Computed values

- Pt4S5Te3 (Pm, monoclinic): r2SCAN+rVV10 density of states within about 0.4 eV of the Fermi level 0.244 states/eV per atom
- Nb3CrAl2Ge2 (P3m1): HSE06 (remark: not the ground state; doubtful) volume 17 Å³/atom
- FeIr2Ge (Fm-3m): AM05 net moment 0.9 μB/atom
- Sr2MgAg4Ga3 (P-4m2, tetragonal): PBEsol volume 22 Å³/atom